First-principles data

## ScHfN2 (110) (space group P4/mmm), 4.5 Å film
LDA results
remark: doubtful: it includes the strain energy of another functional's geometry
surface formation energy: 2.0 J/m^2